Computed values

compound & symmetry & method & result \\
\hline
cubic K4BaPu3O12 & Im-3m & r2SCAN shifted to the HSE06 gap & α at 589 nm (direct transitions only) 0.00 per μm; ideal solar cell efficiency η (thickness L = 0.5 μm, direct absorption) 15.8 % \\
rhombohedral Ca3TeO6 & R-3 & DFT (r2SCAN) & mn* parallel to the (001) plane 0.55 m_0; c-axis electron effective mass 0.83 m_0 \\
tetragonal NbMnCoGa & I-4m2 & DFT (r2SCAN) & modulus of rigidity 74.7 GPa; modulus of elasticity in tension 191 GPa; transverse contraction ratio 0.28; crystal density 8.42 g cm⁻³; B 147 GPa; universal anisotropic index 1.0 \\
tetragonal MnNi2Pd9 & P4/mmm & DFT (r2SCAN) & shortest Ni–Pd bond length 2.69 angstrom; nearest-neighbour spacing d(Pd–Pd) 2.71 angstrom; shortest Mn–Pd bond length 2.72 angstrom \\